With r2SCAN+rVV10, we obtain for Hf₀.₅Zr₀.₅O₂:Sr,W (6.25 and 6.25 cat%, respectively) in the monoclinic P21/c phase (zero stress, one Hf₁₄Zr₁₄Sr₂W₂O₆₄ special quasirandom structure (SQS)) a monoclinic angle of 98.9 degrees and a volume per cation site of 35.06 Å³. With r²SCAN, we obtain for a S interstitial in cubic W (space group Pm-3n) (p(H₂S) = p(H₂) = 1 bar, assuming no compound formation) (remark: not checked against measurements) a log10 of the solubility in S atoms per host atom (100 °C) of -59.8, a log10 of the solubility in S atoms per host atom (400 °C) of -34.5 and a log10 of the solubility in S atoms per host atom (800 °C) of -22.7. Calculations on Ni interstitial in a-Hf₂Si₂O₅N₂ (in the -1 charge state, mean over the most stable site of each cell) with r²SCAN (remark: a learned potential made the glass) yield a Bader charge of Ni of -0.17 e and a net spin moment of 1 μB. With harmonic transition-state theory on RPBE//rev-vdW-DF2, we obtain for the reaction Co(cyclo[C(CHCH3)CHCHCHCH])(EtCp)* → Co(EtCp)* + cyclo[C(CHCH3)CHCHCHCH]* on Co/Si-terminated CoSi2(110) a log10 of the forward rate constant in s⁻¹ (200 °C) of 9.1, a log10 of the forward rate constant in s⁻¹ (300 °C) of 9.9, a log10 of the forward rate constant in s⁻¹ (400 °C) of 10.5 and a log10 of the backward rate constant in s⁻¹ (300 °C, per site at unit coverages) of -9.6. Calculations on the reaction SiH2I2* → SiHI2* + H* on Ni-terminated δ-Ni2Si(100) (axes b < a < c) precovered with 22.9 Ni per nm² (1.05 nm² cell) with harmonic transition-state theory on rev-vdW-DF2 (remark: this method missed its lab check on clean surfaces' barriers; the saddle is mainly another motion than the bond's breaking; further bonds break past the saddle) yield a log10 of the reaction probability per collision from the gas (300 °C) of 0.0. Calculations on the reaction Zr(CF3COO)3* + F* + CF3COOH(g) → Zr(CF3COO)4* + HF(g) at the added Zr atom (originally bonded to 6 F) on β-phase ZrF₄(100) with a single added ZrF₄ unit (periodic surface cell, 1.54 nm² in area) with HSE06-D3(BJ)//r2SCAN+rVV10 (remark: not checked against measurements; a state may be metastable) yield a reaction energy of the ligand's uptake of 0.27 eV. With r²SCAN, we obtain for the 105 O atoms in amorphous In-Ga-Zn-O (In:Ga:Zn = 10:1:1) (quenched, defect-free, sample ID 7) (remark: not checked against measurements; a learned potential made the glass) a standard deviation over atoms of the initial-state O 1s shift of 0.36 eV, a lowest initial-state O 1s binding-energy shift (relative to their mean) of -0.91 eV and a highest initial-state O 1s binding-energy shift (relative to their mean) of 0.99 eV. With HSE06 on r2SCAN geometries, we obtain for an O atom (bonded to 3 In and 1 Zn; 3.85 Å from the defect) at an O vacancy holding two H (charge +2; as one H on metal and a hydroxyl; the missing O was bonded to 1 In and 3 Zn; nearest metals Zn at 1.7 Å, In at 1.9 Å, Zn at 2.2 Å, Zn at 2.7 Å and In at 3.3 Å) in amorphous InZnO_x (In/Zn = 1/2) (remark: such values missed their lab check; a learned potential made the glass) a quadrupole coupling C_Q of ¹⁷O of 1.38 MHz. Calculations on B at the Cu(111)/3C-SiC(111) coincidence interface with Si-terminated SiC (one impurity atom per 0.72 nm², near-coincidence match of 13:9 surface cells, in-plane rotation 13.9°, misfit accommodated by straining SiC -1.4% and -1.4%) with r²SCAN (remark: this method missed its lab check; an idealized interface, with no sites tried inside the SiC; the conductor would break within itself first; includes a transfer of charge that parted faces wouldn't have) yield a Rice-Wang change in the work of separation per solute atom (negative if embrittling) (solute on the SiC fracture surface) of -1.31 eV and a change in the work of separation per area (solute on the SiC fracture surface) of -0.29 J/m². Calculations on an O atom (bonded to 1 In and 3 Zn; 2.68 Å from the defect) at interstitial H (charge -1; as a hydroxyl; nearest metals Zn at 2.3 Å, Zn at 2.4 Å, Zn at 2.5 Å, Zn at 2.6 Å and In at 2.8 Å) in amorphous In-Ga-Zn-O (In:Ga:Zn = 2:1:3) with LAK on r2SCAN geometries (remark: such values missed their lab check; a learned potential made the glass; metals trap two of the electrons, and in HSE06 such forms are almost never as stable as charge +1; includes a lasting rearrangement of the glass) yield a quadrupole coupling C_Q of ¹⁷O of -1.23 MHz. Calculations on an O atom (neighbours Ga at 1.89 Å (which has 5 O), Zn at 2.04 Å (4 O), In at 2.19 Å (6 O), In at 2.32 Å (7 O)) in amorphous In-Ga-Zn oxide (In:Ga:Zn = 1:2:1) (defect-free, quenched sample 7, 1 eV broadening, energy scale calibrated to ZnO's measured peak) with r2SCAN with a full core hole (remark: such values missed their lab check; a learned potential made the glass) yield an onset of the O K-edge absorption (where the cross-section reaches 0.25 Mb) of 531.77 eV, a centroid of the O K-edge absorption (over 528 to 548 eV) of 538.60 eV, a peak energy of the O K-edge absorption (1st of 4 peaks) of 535.9 eV, a peak energy of the O K-edge absorption (2nd of 4 peaks) of 538.6 eV, a peak energy of the O K-edge absorption (3rd of 4 peaks) of 542.1 eV and a peak energy of the O K-edge absorption (4th of 4 peaks) of 545.5 eV. With rev-vdW-DF2, we obtain for the band of the rock of SiH3 bonded to Ge (2 modes per cell) at the reacting site after the step SiH3CH3(g) → SiH3* + CH3* (at the two atoms of one dimer (bare Ge and bare Ge)) on otherwise hydrogen-saturated 2×1 silicon (001) surface (computational cell 2.4 nm² in area) (remark: not checked against measurements; the product may have lower forms) an infrared intensity (per cell, field normal to the surface) of 0.7 km/mol. Calculations on crystalline GaSb (F-43m) containing 6.25 C_Sb impurities per hundred Sb sites (1.1×10²¹ cm⁻³) (neutral dopant repeated periodically, cell clamped at the dopant-free r2SCAN+rVV10 lattice, SO coupling ignored) with r²SCAN (remark: the same calculation in HSE06 missed its lab check) yield a rise of the absorption edge of 0.198 eV, an optical effective mass of the holes of 0.369 m_e and a unscreened plasma energy of 2.03 eV. Calculations on a Ni atom occupying an Al lattice site in zincblende AlAs (charge-state-specific ground-state geometry) with HSE (remark: not checked against measurements) yield a lowest principal value of the elastic dipole (positive if it expands the crystal) (charge -1, Fermi level at the valence band top) of -2.1 eV, a middle principal value of the elastic dipole (positive if it expands the crystal) (charge -1, Fermi level at the valence band top) of -2.1 eV and a highest principal value of the elastic dipole (positive if it expands the crystal) (charge -1, Fermi level at the valence band top) of 1.5 eV. With r2SCAN+rVV10, we obtain for the reaction Ge-Se + NH3 → Ge-NH2 + H-Se of one molecule with one Ge-Se bond in GeSe (amorphous) (for cleavage of one 2.5 Å bond selected for a low transition-state energy, where the attacked Ge has 2 Se neighbors and the departing Se has 2 Ge neighbors, with an Ge–Se–Ge angle of 93°) (remark: this method missed its lab check on reaction energies; a learned potential made the glass; the attacked bond doesn't fully break) a free energy of reaction (each gas at 1 bar, 25 °C) of 1.46 eV, a free energy of reaction (each gas at 1 bar, 400 °C) of 2.01 eV and a free energy of reaction (each gas at 1 bar, 900 °C) of 2.68 eV. With r2SCAN+rVV10//rev-vdW-DF2, we obtain for the reaction CH₃CH₂I* → CH₃CHI* + H* on Ru(0001) precovered with 0.6 p-cymene per nm² (1.59 nm² cell, cymene: p-cymene) (remark: the same calculation in rev-vdW-DF2 missed its lab check on clean surfaces' barriers; only an estimate, as no saddle converged; the clean surface's cell may differ in width; the clean surface's value is doubtful; further bonds break past the saddle; the top lies below the separated reactants or products) an energy of the transition state less that on the clean surface, both relative to the gas of 0.41 eV. Calculations on a 4-atom Mg cluster on Pt(111) (lowest form found, unreacted with the surface) with RPBE (remark: the same calculation in r2SCAN+rVV10 missed its lab check) yield a binding energy per atom against isolated adatoms (positive if bound) of -0.21 eV, an energy to detach one atom as an isolated adatom of -0.41 eV, an energy per atom relative to the bulk metal of -1.12 eV, a binding energy per atom against free atoms (positive if bound) of 2.45 eV and an energy to split into adsorbed clusters of 2 and 2 atoms of -0.35 eV. Calculations on S on O's site next to a vacancy of O in rutile SnO2 (space group P42/mnm) (in the lowest form on its migration path) with r²SCAN (remark: a rival form or path lies close; not checked against measurements) yield a lowest principal value of the elastic dipole (positive if it expands the crystal) (charge +2, Fermi level at the valence band top) of 10.7 eV, a middle principal value of the elastic dipole (positive if it expands the crystal) (charge +2, Fermi level at the valence band top) of 14.9 eV and a highest principal value of the elastic dipole (positive if it expands the crystal) (charge +2, Fermi level at the valence band top) of 22.7 eV. With PBEsol at r2SCAN's lattice, we obtain for a P atom occupying a Se lattice site in zincblende ZnSe (space group F-43m) (-1 charge state, Td symmetry) a mean distance from P to 4 Zn neighbours (for the defect's P, 64-site cell, one k-point) of 2.288 Å. Calculations on a surface Al atom (bonded to F and 2 O, and to C of the adsorbate; 1.0 Å below the adsorbate-free surface's top heavy atom) beside intact adsorbed MgCp2 on am-Al₂O₃ with a surface F concentration of 7.2 at./nm² (θ = 0.90 nm⁻²) with r2SCAN on r2SCAN+rVV10 geometries (remark: one small patch, and a learned potential made the glass; the surface is metastable, as it has a lower form; partly dissociated, with a bond stretched by over 18%; a bond of the surface opens) yield a Bader charge of Al (ground state) of 2.45 e and a Bader charge of Al (with the core hole, counting its charge) of 2.73 e. Calculations on N(CH₃)₂ transfer from adsorbed AlH(N(CH₃)₂) to the Al-terminated NiAl(100) surface (leaving adsorbed AlH) with harmonic transition-state theory on RPBE//rev-vdW-DF2 yield a log10 of the forward rate constant in s⁻¹ (200 °C) of 6.7, a log10 of the forward rate constant in s⁻¹ (300 °C) of 7.9, a log10 of the forward rate constant in s⁻¹ (400 °C) of 8.8 and a log10 of the backward rate constant in s⁻¹ (300 °C, per site at unit coverages) of 2.8. Calculations on a Mo atom occupying a C lattice site in zincblende SiC (charge state +2, Mo relaxed off-center) with r2SCAN + T-matrix (remark: not checked against measurements; the defect's scattering is probably a little low; a charged defect's resonance can depend on the cell's size) yield a lowest resonant phonon-scattering frequency (sharp or broad, from the scattering phase shifts) of 3.8 THz. Calculations on diffusion of the substitutional Mo–V_Al complex along the [1-10]-axis Σ3 (112) symmetric tilt grain boundary of IrAl (CsCl type) with RPBE (remark: not checked against measurements; a path might leave an antisite behind; not relaxed in its magnetic state) yield a migration barrier (along [11-1]) of 3.53 eV, a migration barrier in the easiest direction minus the bulk's of -0.67 eV and a migration barrier in the easiest direction minus the bulk's, plus the segregation energy of -1.28 eV. Calculations on a gain peak (mostly the antisymmetric deformation of CH3 bonded to N) in the infrared difference spectrum (after less before, reacting groups only, field normal to the surface, 20 cm-1 line width) of the step Zr-O-H* + Hf(NMe2)4 → Zr-O-Hf(NMe2)3* + HNMe2 (earlier: ZrCl4 binds at O-H and loses Cl as HCl, then H2O replaces the grafted group's Cl with OH, releasing HCl (three times)) on (101)-oriented alpha-cristobalite SiO₂ with 4.9 Q3 Si-OH surface sites per nm² (computational cell 1.6 nm² in area) with r2SCAN+rVV10 (remark: such values missed their lab check in r2SCAN+rVV10; the product may have lower forms) yield a harmonic wavenumber of 1475 cm-1.